DFT results

1. adsorbed CuCl splitting into Cu* and Cl* on the Al-terminated θ-CuAl2 (001) facet precovered with 6.2 C2H5 per nm², 1.46 nm² cell: harmonic transition-state theory on rev-vdW-DF2 (remark: this method missed its lab check on clean surfaces' barriers; the surface itself rearranges; the layer has a lower arrangement that the search missed) log10 of the forward rate coefficient in s⁻¹ at 200 °C 6.6, log10 of the forward rate coefficient in s⁻¹ at 300 °C 7.6, log10 of the forward rate coefficient in s⁻¹ at 400 °C 8.4
2. HfC in Fm-3m, Mg migration by the vacancy mechanism, on Hf's site, paired with a vacancy of Hf: r²SCAN (remark: not checked against measurements; a lower path may be missing; activation energies built on it missed their lab check) barrier to long-range 3D migration 5.04 eV, peak energy of the highest impurity–vacancy exchange step, measured from the most strongly bound impurity–vacancy pair 2.55 eV
3. the aqueous cleavage of the Sn-O bond of Sn(OH)3-OSn(OH)2CH3 (a cluster model of a tin-oxo resist) by HF2⁻, 3 further explicit waters, etchant at 1 mol/L, a path on which the metal first binds the new group: LC-ωPBE-D3(BJ)/SMD//B3LYP-D4 (remark: this method missed its lab check; the metal has fewer neighbors than in many solids, so may react far more easily than its film; the metal may hold too few waters; ωB97M-V's barriers on metals are below measured ones; forms with a further bridge, which can be much lower, were left out) Gibbs free energy barrier at 25 °C (largest rise from the reactants or any preceding minimum) 47.2 kJ mol⁻¹, log10 of the pseudo-first-order Eyring rate constant per bond in s⁻¹ at 25 °C and 1 mol/L etchant 4.5
4. intermediate minimum on the reaction profile for Si–O scission by H2PO4⁻ in the water-solvated SiO2 model cluster Si(OSiH3)(OH)F-OSiH3, 3 further explicit waters, etchant at 1 mol/L, associative path; at this point: adduct: B3LYP-D4/C-PCM d(Si–O) for the bond to the leaving group 1.660 angstrom
5. single Ti adatom at a close-packed step of Rh(100): transition-state theory on RPBE with PBEsol's prefactor (remark: the same calculation in r2SCAN+rVV10 missed its lab check on barriers) k_edge per path for hopping along the step foot (T = 25 °C) 79 s⁻¹, k_edge per path for hopping along the step foot (T = 100 °C) 12000 s⁻¹, k_edge per path for hopping along the step foot (T = 250 °C) 3.8e+06 s⁻¹, k_edge per path for hopping along the step foot (T = 400 °C) 9.2e+07 s⁻¹
6. amorphous InGaZnO4 (cooled at 3 K/ps), O atom (neighbours Zn at 2.06 Å (which has 4 O), In at 2.11 Å (6 O), In at 2.23 Å (6 O), In at 2.29 Å (6 O)), defect-free, quenched sample 8, 1 eV broadening, energy scale calibrated to ZnO's measured peak: r2SCAN with half a core hole (remark: not checked against measurements; a learned potential made the glass) absolute height of the 1st of 2 peaks in the oxygen K-edge absorption spectrum 1.17 Mb, O K-edge XAS peak cross-section (peak 2 of 2) 0.92 Mb
7. β-Si3N4(0001) functionalized with NH2 at 6.0/nm² and NH at 6.0/nm², band of the rock of CH3 bonded to C (mixed with the rock of CH2 bonded to C and N; the lower in wavenumber of 2 such; 2 modes per cell) at the reacting site after the step N-H* + Hf(NEtMe)4 → N-Hf(NEtMe)3* + HNEtMe, 1.5 nm² cell: r2SCAN+rVV10 (remark: the product may have lower forms) relative weight of the specified vibration in the band 44 %
8. beta-Ga2O3 in C2/m, interstitial H next to interstitial O, net spin 1 μB at charge 0 and 0 μB at charge -1, in a metastable form at charge -1: DD-r2SCAN (remark: one charge is never the lowest (negative U); such values missed their lab check) E(q = 0, Req of q = -1) − E(q = 0, Req of q = 0) 1.90 eV, HR factor, q = 0, starting at the q = -1 geometry 55, effective phonon energy ħΩ in charge state 0, along the 0/-1 configuration coordinate 31 meV, E(q = -1, Req of q = 0) − E(q = -1, Req of q = -1) 2.20 eV, HR factor, q = -1, starting at the q = 0 geometry 55, effective phonon energy ħΩ in charge state -1, along the 0/-1 configuration coordinate 37 meV
9. product-side complex on the gas-phase ligand-exchange pathway from Nb(CH3O)5 + AlCl3 to Nb(CH3O)4Cl + Al(CH3O)Cl2, singlet: ωB97X-D3(BJ) scissile Nb–O bond distance 2.16 angstrom, Mayer bond order (MBO) of the Nb–O bond cleaved during the reaction 0.38, scissile Al–Cl bond distance 3.52 angstrom, Mayer bond order (MBO) of the Al–Cl bond cleaved during the reaction 0.00, Nb–Cl separation for the bond created by the reaction 2.42 angstrom, MBO(Nb–Cl) for the bond formed during the reaction 1.00
10. Br-covered InP(110) at a coverage of 8.2 Br atoms/nm², starting from the clean surface, reaction 1/2 Br2(g) → Br(surface), 1.47 nm² cell: HSE06//r2SCAN+rVV10 (remark: r2SCAN+rVV10 missed its lab check on metals; a rebuilt layer, which a real surface needn't reach) mean reaction energy between zero coverage and this coverage -1.26 eV, coverage-averaged reaction energy, 5.4 nm⁻² → this coverage -0.81 eV
11. hexafluorobutadiene adsorbed on Si0.5Ge0.5(100)-(2×1), with one Cl on each dimer atom, coverage 0.82 per nm², intact: r2SCAN+rVV10 (remark: one random arrangement of the alloy) surface distortion energy 0.00 eV, E_def(adsorbate) 0.00 eV, interaction energy of the strained adsorbate and surface in the distortion/interaction analysis -0.34 eV, nonlocal correlation contribution to the adsorption energy (dispersion) -0.24 eV
12. single layer Si2SeTe of SnS type (upper: Si and Se, lower: Si and Te), in a form with no polar shift, on the polar form's lattice: PBEsol (remark: not checked against measurements; the gap closes away from the polar form, so it's sensitive to the k-mesh; the gap closes, so it's sensitive to the k-mesh) energy relative to the polar phase 74.53 meV per 4-atom cell
13. α-cristobalite SiO2(101) with 4.9 single silanols per nm², band of the O-H stretch of hydrogen-bonded OH bonded to Si (one mode per cell) at the reacting site after the step Zr-O-H* + Hf(NMe2)4 → Zr-O-Hf(NMe2)3* + HNMe2 (earlier: ZrCl4 binds at O-H and loses Cl as HCl, then H2O replaces the grafted group's Cl with OH, releasing HCl (three times)), 1.6 nm² cell: r2SCAN+rVV10 (remark: such values missed their lab check in r2SCAN+rVV10; the product may have lower forms) harmonic vibrational wavenumber ν̃ 2192 cm-1, harmonic frequency of the deuterated isotopologue (D replacing H) 1628 cm-1
14. bilayer of MoSiGeN4 (N-Si-N-Mo-N-Ge-N from the bottom) in AbBcBbA AcCbCcA stacking, sites lettered from the bottom, anions in capitals: HSE06-D3(BJ) on r2SCAN+rVV10 geometries (remark: not checked against measurements) electrostatic potential jump from the vacuum below to the vacuum above -1056.4 mV
15. amorphous phase of Nb2O5, reaction Nb-O + HCl → Nb-Cl + H-O of one molecule with one Nb-O bond, at one 2.09 Å bond picked for a low transition state, with the attacked Nb bonded to 5 O, and the leaving O to 2 Nb at an angle of 127° to the bond, in the product: r2SCAN+rVV10 (remark: a learned potential made the glass; other bonds change too; the molecule falls apart with no barrier; the attacked bond doesn't fully break) Bader charge on the attacked Nb atom 2.81 e, partial charge (Bader) on the leaving O -1.25 e, AIM charge on the chlorine atom from the reactant molecule -0.66 e, atoms-in-molecules (AIM) net charge of the transferred hydrogen 0.64 e
16. pristine Ru(0001), Ni atom (bonded to 4 C, and to 3 Ru of the surface) of intact adsorbed NiCp2, coverage 0.99 per nm²: r2SCAN on r2SCAN+rVV10 geometries (remark: partly dissociated, with a bond stretched by over 18%) Bader charge on Ni in the ground state 0.30 e, q_Bader(Ni) with the core hole (hole charge included) 0.39 e, screening electrons gained by the adsorbate with the core hole (Bader count, which overstates charge transfer) 0.89
17. amorphous In-Ga-Zn-O (In:Ga:Zn = 5:1:6), O atom (bonded to 2 In and 2 Zn; to 2 In and 3 Zn without the defect; 2.78 Å from the defect) at an O vacancy (charge +2; the missing O was bonded to 1 In and 2 Zn; nearest metals In at 2.2 Å, Zn at 2.7 Å, Zn at 2.8 Å, Zn at 2.8 Å and Zn at 3.0 Å): HSE06 on r2SCAN geometries (remark: such values missed their lab check; a learned potential made the glass; includes a lasting rearrangement of the glass) nuclear quadrupole coupling constant C_Q of ¹⁷O 1.98 MHz
18. hydroxylated α-Al2O3(0001), with 15.3 bridging OH per nm², reaction O-H* + B(NMe2)3 → O-B(NMe2)2* + HNMe2 (first ligand exchange), 1.37 nm² cell: RPBE//r2SCAN+rVV10 (remark: not checked against measurements) adsorption energy E_ads of the reactant (negative = exothermic) 0.65 eV, reaction energy from separated reactants to separated products 1.33 eV, E_rxn at the preferred site among those considered (non-interacting reactants to non-interacting products) 1.01 eV, reaction energy from isolated reactants to adsorbed products (before desorption) 1.62 eV, energy cost of releasing the product molecule from the surface into the gas phase -0.29 eV
19. protonolysis reaction MoO2Cl2(g) + PH3(g) → MoO2(PH2)Cl(g) + HCl(g): ωB97X-D3(BJ) internuclear separation of the reacting Mo–Cl bond in the first reactant 2.24 angstrom, Mayer bond index for the Mo-Cl bond that reacts in the first reactant 1.00, Hirshfeld charge of Mo in the first reactant 0.89 e, H–P interatomic distance for the bond undergoing reaction in the second reactant 1.42 angstrom, Mayer bond index for the H-P bond that reacts in the second reactant 0.98
20. ferroelectric LiTaO3 in R3c, Rh on Ta's site: DD-RSH-CAM (remark: less sure for a partly filled d or f shell; a charge may not be stable; the carriers may be the host's own) transition level ε(3+/2+) measured from the VBM 1.78 eV, transition level ε(3+/2+) measured down from the CBM 4.76 eV, transition level ε(2+/1+) measured from the VBM 1.80 eV, transition level ε(2+/1+) measured down from the CBM 4.74 eV
21. bilayer of GaSe-type GaInS2 (S-Ga-In-S from the bottom) on GaSe-type GaInS2 (S-In-Ga-S from the bottom) midway between AbbA BaaB and AbbA CbbC stacking, sites lettered from the bottom, anions in capitals: rev-vdW-DF2 (remark: not checked against measurements) ΔE w.r.t. AbbA BaaB stacking 14.25 meV per unit cell, interlayer spacing d (between the facing atomic planes) 3.184 angstrom
22. an α-In2Se3-type monolayer of AlGaS2Se (S-Al-Se-Ga-S from the bottom), relaxed from a polar start, fourfold metal below and sixfold above: PBEsol (remark: not checked against measurements; another form is lower than the polar one) a 3.625 angstrom, thickness d (outermost atomic plane to outermost atomic plane) 6.08 angstrom, out-of-plane offset of the central anion from the metals' mean height, positive upward 0.329 angstrom, 2D electric polarization along the upward surface normal -13.73 pC/m, electrostatic potential difference (top vacuum minus bottom vacuum) -1.550 V
23. wurtzite AlN in No. 186, complex of Ge on the Al site and Hf on the Al site, charge +1, spin 1/2, about C1 symmetry, nucleus: Al with 4 N at 1.88 to 1.90 Å, 5.3 Å from the atom with the most spin: DD-PBE0 on HSE06 geometries (remark: this charge is never the stable one; the isotropic part lacks core polarization) a_iso(²⁷Al) 17.4 MHz, axial part b of the aluminum-27 hyperfine interaction (A∥ = A_iso + 2b) 0.95 MHz
24. bixbyite Y2O3, complex of Ge on the Y site and an O vacancy, charge 0, spin 1/2, on the Y site with 6 O at a mean 2.28 Å, about C1 symmetry, nucleus: O with 1 Ge at 1.92 Å and 3 Y at 2.32 to 2.43 Å, 1.92 Å from the atom with the most spin: r2SCAN on HSE06 geometries (remark: this charge is never the stable one; in a test radical the isotropic part was over 25% off the all-electron value) isotropic hyperfine parameter a for ¹⁷O -14.7 MHz, axial component of the ¹⁷O hyperfine tensor, (A∥ − A_iso)/2 -7.89 MHz
25. Mn_Al defect at the Σ9 (221)[1-10] symmetric tilt GB in CsCl-type NiAl, 1.35 solute atoms per nm²: PBEsol (remark: a lower structure may exist) magnetic moment of the Mn impurity 3.23 μB
26. amorphous Ga-Zn-O with Ga:Zn = 1:5, O atom (bonded to 1 Ga and 3 Zn; 2.89 Å from the defect) at an O vacancy holding one H (charge +1; as H on metal; the missing O was bonded to 5 Zn; nearest metals Zn at 2.1 Å, Zn at 2.1 Å, Zn at 2.4 Å, Zn at 2.4 Å and Zn at 2.8 Å): r²SCAN (remark: not checked against measurements; a learned potential made the glass; without the cell's charged background, about 0.2 eV higher per unit of positive charge; with the core hole its sign may differ) initial-state O 1s core-level binding energy shift relative to the O average in the defect-free film 0.81 eV, defect-induced initial-state shift in the O 1s binding energy of the same atom 0.39 eV
27. amorphous In-Zn-O with In:Zn = 1:5, Zn atom (bonded to 4 O; 3.78 Å from the defect) at an O vacancy holding one H (charge -1; as H on metal; the missing O was bonded to 1 In and 3 Zn; nearest metals Zn at 1.7 Å, Zn at 1.9 Å, In at 2.1 Å, Zn at 2.6 Å and Zn at 2.9 Å): r²SCAN (remark: not checked against measurements; a learned potential made the glass; it may ionize in a larger cell; metals trap two of the electrons, and in HSE06 such forms are almost never as stable as charge +1; without the cell's charged background, about 0.2 eV higher per unit of positive charge; with the core hole its sign may differ) initial-state Zn 1s core-level binding energy shift relative to the Zn average in the defect-free film -0.11 eV, defect-induced initial-state shift in the Zn 1s binding energy of the same atom -0.16 eV
28. In_6 on clean Si(100)-p(2×2) with buckled dimers, lowest flat-lying form: r2SCAN+rVV10 (remark: the flat form isn't level) minimum In-In interatomic distance in the cluster 2.89 angstrom, shortest interatomic distance to Si in the surface 2.67 angstrom, ms of the cluster (Hirshfeld, net) 0.0 μB, cluster/support interaction energy with the isolated cluster kept at its adsorbed geometry (positive for attraction) 11.25 eV
29. H-covered Ge(111) with one adatom bound to each topmost Ge, etch step (*Ge)3Ge(CH3) + H2O(g) → (*Ge)2Ge(CH3)(OH) + *GeH (H2O breaking the Ge-Ge back bond), 1.25 nm² cell: r2SCAN+rVV10 (remark: its k-points omit Γ, so the gap may be too wide) calculated band gap of the thin slab before the reaction step, including surface states 1.49 eV, calculated thin-slab bandgap (transition state, surface states included) 1.41 eV, calculated thin-slab band gap including surface states with the products adsorbed 1.55 eV
30. vacancy on the Ga site near the interface of Al2O3 and As-terminated In0.5Ga0.5As (001), 8.4 Å into the In0.5Ga0.5As from interface 2, the lower As-terminated (001) face of In0.5Ga0.5As against Al2O3, at a site bonded to 4 As: TASK (remark: one site in one model; a metastable level in HSE06; the defect moves or rebonds away from this site; the same calculation in HSE06 missed its lab check) 0/-1 trap level above the In0.5Ga0.5As valence band edge 0.48 eV
31. cleavage of the Si–N bond of the SiF2-NH unit of cyclic SiF2NH(SiH2NH), a cluster model of Si3N4, by F⁻ in aqueous solution, 3 further explicit waters, etchant at 1 mol/L, associative path: ωB97M-V/SMD//B3LYP-D4 (remark: this method missed its lab check; no saddle was found, so a constrained structure stands in for it) electronic energy of the silicon–nitrogen bond cleavage transition state (TS3) referenced to the infinitely separated reactants -60.5 kJ mol⁻¹
32. upward diffusion of subsurface fluorine at the Al/Co-terminated (110) facet of CoAl, the most weakly bound atom of an adsorbed layer of 4.4 F atoms/nm² (3 per cell), with the others left on the surface, from its most stable site up to 2.15 Å deep to that on the surface: RPBE + harmonic transition-state theory on rescaled rev-vdW-DF2 geometries and vibrations (remark: not checked against measurements) log₁₀(k/s⁻¹) at 200 °C 12.6, log₁₀(k/s⁻¹) at 300 °C 12.7, log₁₀(k/s⁻¹) at 400 °C 12.7